{"compound": "Si(001)/SiO2/HfO2 stack", "system": "O atom (bonded to 2 Si at 1.62 to 1.64 Å with an angle of 149°; 2.0 Å from the defect's centre; at the Si/SiO2 interface at the channel's lower face) at a Si dangling bond (backed by two Si and one O) with added F (charge 0; 0.1 Å into the amorphous SiO2 from the Si/SiO2 interface at the channel's lower face) in a stack", "method": "HSE06 ΔSCF", "remark": "atoms' shifts narrowly missed their lab check; one small model of the interface", "O 1s BE shift vs. the same atom without the defect [eV]": 0.16}
{"compound": "one V atom on free-standing monolayer 1H-MoTe2 with one Mo vacancy", "system": "at its deepest site", "method": "r²SCAN+rVV10", "out-of-plane distance from the center plane of the sheet [Å]": 0.00, "Bader charge on the V atom [e]": 1.10, "site-projected moment of V (Hirshfeld scheme) [μ_B]": 0.80, "net magnetic moment (spin) [μ_B]": 1, "shortest vanadium–tellurium distance [Å]": 2.67}
{"compound": "a-InGaZnO4 terminated by OH at an areal density of 6.9 nm⁻²", "system": "band of the O-H stretch of hydrogen-bonded OH bonded to Al, Ga and In (one mode per cell) at the reacting site after the step O-H* + O-AlMe2* → (O)2AlMe* + CH4 (earlier: AlMe3 monomer binds at O-H and loses Me as CH4), cell covering 1.2 square nanometres", "method": "rev-vdW-DF2", "remark": "one small patch, and a learned potential made the glass; the product may have lower forms", "average interatomic distance in the bonds that stretch [Å]": 1.010}
{"compound": "the transition state of the gas-phase oxygen transfer Rh(acac) + N2O → RhO(acac) + N2", "system": "triplet path; acac: acetylacetonate", "method": "ωB97X-D3(BJ)", "net spin population on the first reactant fragment": 1.66}
{"compound": "(0001) face of beta-Si3N4 carrying 6.0 NH2 and 6.0 NH groups per square nanometer", "system": "etch step (*N)SiF3 + H2S(g) → *NH + SiF3(SH)(g) (H2S breaking the last Si-N back bond; once the site has reacted with 2 HF; the site also has a dative bond), computational cell spanning 1.50 nm² in the surface plane", "method": "r²SCAN+rVV10", "remark": "other bonds change too; the reference surface relaxed to a lower form", "bond length d_N–H in the product for the bond formed in the reaction [Å]": 1.01}
{"compound": "SiHMe3 adsorbed on bare monoclinic HfO2(001)", "system": "undissociated, 0.95 molecules/nm²", "method": "r²SCAN+rVV10", "remark": "the surface is metastable, as it has a lower form; at best metastable, as a reacted form is lower in r2SCAN+rVV10", "net Bader charge of the adsorbate [e]": 0.06, "VL shift upon adsorption [eV]": -0.86}
{"compound": "(101)-oriented alpha-cristobalite SiO2 with a silanol number of 4.9 OH/nm2 (all single silanols)", "system": "reaction O-SiI3* + H2O → O-SiI2(OH)* + HI (co-reactant's ligand exchange; following O-H* + SiI4 → O-SiI3* + HI; the grafted Si is bonded to one O of the surface), calculated in a cell of 1.63 square nanometers", "method": "rev-vdW-DF2//r²SCAN+rVV10", "remark": "r2SCAN+rVV10 missed its lab check on barriers", "E_act (adsorbed reactants → TS) [eV]": 0.86, "barrier height measured from the separated reactants [eV]": 0.15, "transition-state energy relative to the adsorbed products [eV]": 0.95}
{"compound": "Al(CH3)Cl2···BCl2CH3 product complex formed by gas-phase ligand exchange between Al(CH3)2Cl and BCl3", "system": "spin multiplicity 1", "method": "ωB97X-D3(BJ)", "B-C bond distance (bond that forms during the reaction) [Å]": 1.57, "Mayer bond order of the new B–C bond made by the reaction": 1.28}
{"compound": "diffusion of the pair of substitutional Ag and a vacancy on Ru sites along the Σ3 (111)[1-10] symmetric tilt grain boundary in CsCl-type RuAl", "method": "GGA-PBEsol", "remark": "not checked against measurements", "segregation energy of the defect from the RuAl lattice interior (negative = trapped at the boundary) [eV]": -1.27}
{"compound": "structural model 2 of the Si(001)/SiO2 interface", "system": "Si dangling bond (backed by three Si, a centre of the Pb family) with added H near the interface, 1.1 angstroms inside the silicon from interface 1", "method": "r²SCAN", "remark": "one site in one model; shallow levels aren't counted; a lower structure may be missing", "equilibrium charge state for any Fermi level position in the Si gap [e]": 0.00}
{"compound": "HfZrO4", "space_group": "Pc", "system": "F on O's site next to F on O's site, polar orthorhombic phase, Hf and Zr in alternate (001) planes, charge -1, spin 1/2, on the O site with 1 Hf and 2 Zr at a mean 2.11 Å and the O site with 1 Hf and 2 Zr at a mean 2.11 Å, about C1 symmetry", "method": "DD-PBE0 on HSE06 geometries", "remark": "this charge is never the stable one", "sum of F atomic spin populations [electrons]": 0.10, "sum of Hf atomic spin populations [electrons]": 0.07, "sum of O atomic spin populations [electrons]": 0.21, "sum of Zr atomic spin populations [electrons]": 0.61}
{"compound": "amorphous In-Zn oxide (In:Zn = 1:5)", "system": "Zn atom (bonded to 4 O; 3.66 Å from the defect) at an O vacancy holding two H (charge 0; as two H on metals; the missing O was bonded to 4 Zn; nearest metals Zn at 1.9 Å, Zn at 1.9 Å, Zn at 2.3 Å, Zn at 2.4 Å and Zn at 3.1 Å)", "method": "r²SCAN", "remark": "such values missed their lab check; a learned potential made the glass", "C_Q(⁶⁷Zn) [MHz]": 15.7, "quadrupolar asymmetry parameter ηQ": 0.71}
{"compound": "(Ga, Gd) co-doped layered hexagonal AlN with 4.17% Ga and 4.17% Gd on the cation sites, layers held flat", "system": "unstressed, disorder represented by a single Al44Ga2Gd2N48 quasirandom cell", "method": "r²SCAN+rVV10", "mean net Bader charge of Al [e]": 2.52, "mean net Bader charge of Ga [e]": 1.71, "mean net Bader charge of Gd [e]": 1.85, "mean net Bader charge of N [e]": -2.46}
{"compound": "In2O3 glass", "system": "reaction In-O + NH3 → In-NH2 + H-O of one molecule with one In-O bond, for one 2.16 Å In–O linkage taken as typical, its attacked In having 6 bonds to O and its outgoing O bridging 4 In at 100°, 110° and 127° to the linkage", "method": "r²SCAN on r²SCAN+rVV10 geometries", "remark": "barely checked against measurements; a learned potential made the glass; other bonds change too; probably about 0.2 eV too low, to judge by coupled cluster on molecules; the search is unsure in glasses with a metal", "transition-state energy relative to the gas-phase molecule and pristine glass [eV]": 2.92}
{"compound": "single interstitial Ni atom in a-Y2Si2O7", "system": "total charge +2, EF halfway between the band edges, sample mean over cells with the metal at each cell's lowest-energy site", "method": "PBEsol on r²SCAN geometries", "remark": "not checked against measurements; a learned potential made the glass", "solution energy referenced to bulk Ni [eV]": 2.43, "E_sol vs. isolated Ni atom [eV]": -3.03}
{"compound": "Si2H6* → SiH3SiH2* + H* on Mo(321) precovered with 7.2 Cl/nm²", "system": "1.11 nm² of surface per periodic cell", "method": "harmonic transition-state theory on optB88-vdW//rev-vdW-DF2", "remark": "the same calculation in rev-vdW-DF2 missed its lab check on clean surfaces' barriers; the layer rearranges into a higher form than its reference, and a lower one may exist; an adsorbate has partly split; an adsorbed state may be short-lived", "lg(k_rev/s⁻¹) at 300 °C, site-normalised, unit coverages": 1.8}
{"compound": "rutile GeO2", "space_group": "P42/mnm", "system": "(Ga_Ge + Ga_Ge) complex, charge 0, spin 1, about Cs symmetry, nucleus: Ga with 6 O at 1.87 to 2.08 Å, part of the defect, 2.04 Å from the atom with the most spin", "method": "HSE06", "remark": "the isotropic part lacks core polarization", "⁶⁹Ga A-tensor eigenvalue of least magnitude [MHz]": -35.2, "⁶⁹Ga A-tensor eigenvalue of intermediate magnitude [MHz]": -36.1, "largest-magnitude principal value of the ⁶⁹Ga hyperfine tensor [MHz]": -38.0}
{"compound": "gas-phase ligand-exchange reaction PtF6 + Ga(CH3)3 → Pt(CH3)F5 + Ga(CH3)2F", "method": "r²SCAN-D4//ωB97X-D3(BJ)", "remark": "not checked against measurements; a far lower saddle may exist; strong spin-orbit coupling is left out", "enthalpy of activation at 298 K (triplet pathway, from separated reactants) [kJ mol⁻¹]": -178.0}
{"compound": "a bilayer of PtSSe (Se-Pt-S from the bottom) on HfS2 midway between AbC AcB and AbC BaC stacking", "system": "sites lettered from the bottom, anions in capitals, strained to a common lattice", "method": "HSE06-D3(BJ) on r²SCAN+rVV10 geometries", "remark": "not checked against measurements", "Δφ (electrostatic potential in vacuum, above minus below) [mV]": -805.3}
{"compound": "a-In-Ga-O (cation ratio In:Ga = 2:1)", "system": "H atom (of a hydroxyl; nearest O at 1.003 and 1.64 Å; its O has Ga at 1.89 Å (which has 4 O), In at 2.33 Å (6 O), In at 2.35 Å (6 O)) at interstitial H (charge +1; as a hydroxyl; nearest metals Ga at 2.3 Å, In at 2.4 Å, Ga at 2.6 Å, In at 3.0 Å and In at 3.4 Å)", "method": "r²SCAN", "remark": "such values missed their lab check, which had only other elements; a learned potential made the glass", "electric quadrupole coupling constant C_Q of the ²H nucleus [MHz]": 0.190, "quadrupolar asymmetry parameter ηQ": 0.16}
{"compound": "β-ZrF4(100) with one added ZrF4 unit", "system": "reaction Zr* + 4 F* + 4 HBr(g) → ZrBr4(g) + 4 HF(g) at the added Zr atom (originally bonded to 6 F), 1.54 nm² cell", "method": "ωB97M-V//r²SCAN+rVV10", "remark": "r2SCAN+rVV10 missed its lab check on which materials etch", "overall reaction energy per removed atom [eV]": 2.89}
{"compound": "antipolar orthorhombic ZrO2 (Pbca) with 3.12% N substitution on the anion sublattice and 1.56% compensating vacancies on the O sublattice", "system": "lattice-matched to the (111) plane of the polar phase at -2% biaxial strain, in its own lowest-energy orientation, Zr32O61N2 supercell", "method": "r²SCAN+rVV10", "CN_eff(Zr)": 6.7, "mean interatomic distance from Zr to its bonded neighbors [Å]": 2.135, "CN_eff(O)": 3.4, "mean interatomic distance from O to its bonded neighbors [Å]": 2.134, "CN_eff(N)": 3.9, "mean interatomic distance from N to its bonded neighbors [Å]": 2.123}
{"compound": "(111) crystal plane of beta-phase PbF2, as a surface", "system": "reaction Pb* + 2 F* + SiBr4(g) → Pb vacancy + PbFBr(g) + SiFBr3(g) at a top Pb atom (originally bonded to 7 F), simulation cell with a 1.35 nm² cross-section parallel to the surface", "method": "RPBE//r²SCAN+rVV10", "remark": "r2SCAN+rVV10 missed its lab check on which materials etch; may include a rearrangement of the surface; the vacancy's form may be peculiar to r2SCAN+rVV10", "overall reaction energy per removed atom [eV]": 1.93}
{"compound": "first intermediate in the aqueous cleavage of the Si-Si bond of Si(OH)F-Si on an edge of a ten-atom cage cut from silicon and capped with H, as on a (100) face (a cluster model of silicon) by OH⁻ with N(CH3)4⁺", "system": "3 further explicit waters, etchant at 1 mol/L, its parts already together, associative path; at this point: adduct", "method": "B3LYP-D4/C-PCM", "Si–Si distance to the leaving group [Å]": 2.363}
{"compound": "a shorted capacitor of tetragonal (P4mm) PbTiO3 (001) between Ni-ended NiAl(001) electrodes", "system": "16 cation planes thick, ending in TiO2 below and PbO above, CsCl-type NiAl strained to fit the film, abrupt single-domain model", "method": "LDA on r²SCAN+rVV10 geometries", "remark": "not checked against measurements; a band edge may be pinned at the Fermi level; carriers spilled into the film in r2SCAN+rVV10, so barriers and fields reflect a pinned band edge, not the interface; such voltages were far off in lab checks, mostly with the wrong sign", "V_built-in (top-electrode minus bottom-electrode electron barrier, zero electric displacement) [V]": 0.46}
{"compound": "2D TaOFCl (NbOI2 prototype), F top / Cl bottom", "system": "initialized with a polar distortion and relaxed", "method": "LDA", "remark": "the same calculation in r2SCAN+rVV10 missed its lab check; it has no polar well", "polar metal displacement dM along the metal–oxygen chain [Å]": 0.000}
{"compound": "a-Ga-Zn-O (cation ratio Ga:Zn = 1:1)", "system": "O atom (bonded to 2 Ga and 1 Zn; 3.02 Å from the defect) at interstitial H (charge -1; as a hydroxyl; nearest metals Zn at 2.4 Å, Ga at 2.5 Å, Ga at 2.6 Å, Zn at 2.6 Å and Ga at 2.9 Å)", "method": "r²SCAN", "remark": "such values missed their lab check; a learned potential made the glass; metals trap two of the electrons", "oxygen-17 quadrupolar coupling C_Q [MHz]": 4.52, "quadrupolar asymmetry parameter ηQ": 0.16}
{"compound": "W on Mo's site in a stack of amorphous Al2O3 between Mo(110) electrodes with 6.2 more O per nm²", "system": "in the electrode's outer plane at interface 1, at a site bonded to 6 Mo + 3 O, 8.9×10¹³ per cm²", "method": "r²SCAN", "remark": "one site in one model; another form of the defect shifts it differently; only its sign was checked against measurements", "electron Schottky barrier shift (positive if the effective work function rises) [eV]": -0.01}
{"compound": "cubic Y2O3", "space_group": "Ia-3", "system": "Zn_Y defect, charge +1, spin 1, on the Y site with 6 O at a mean 2.28 Å, about C2 symmetry, nucleus: Y with 6 O at 2.24 to 2.33 Å, 2.26 Å from the atom with the most spin, mean of 2 alike", "method": "DD-PBE0 on HSE06 geometries", "remark": "a lower, rearranged state exists; the isotropic part lacks core polarization", "isotropic hyperfine constant a of yttrium-89 [MHz]": 4.17, "axial component b of the ⁸⁹Y hyperfine tensor (where A∥ = a + 2b) [MHz]": 0.09}
{"compound": "WSi2", "space_group": "I4/mmm", "system": "S trapped at a vacancy of Si", "method": "r²SCAN+rVV10 on rescaled r²SCAN geometries", "remark": "not checked against measurements", "log10 of the vacancy-to-host-atom ratio at which half of the sulfur is trapped at 100 °C": -97.8, "log10 of the vacancy-to-host-atom ratio at which half of the sulfur is trapped at 400 °C": -54.4, "log10 of the vacancy-to-host-atom ratio at which half of the sulfur is trapped at 800 °C": -34.3}
{"compound": "bare wurtzite ZnO(10-10)", "system": "surface Zn atom (bonded to 3 O, and to N of the adsorbate; level with the adsorbate-free surface's top heavy atom; one of 2 alike) beside the adsorbed product of the step ZrCp(NMe2)3 → Zr(C5H5)(NMe2)2* + NMe2*, coverage 0.75 per nm²", "method": "HSE06 ΔSCF on r²SCAN+rVV10 geometries", "remark": "its lab check passed, but had no case like this; the product may have lower forms", "XPS chemical shift of Zn 2p3/2 from the substrate component [eV]": 0.64}
{"compound": "ZrB2", "space_group": "P6/mmm", "system": "dissolved Pt, rich limits set by the pure elements or spontaneous vacancies, ignoring other compounds", "method": "optB86b-vdW on r²SCAN geometries", "remark": "not checked against measurements; may not be converged with the cell's size; this route is in doubt", "equilibrium interstitial diffusion activation energy Q in the Zr-rich limit, measured from its lowest-energy site [eV]": 9.43, "equilibrium interstitial diffusion activation energy Q in the B-rich limit, measured from its lowest-energy site [eV]": 9.20}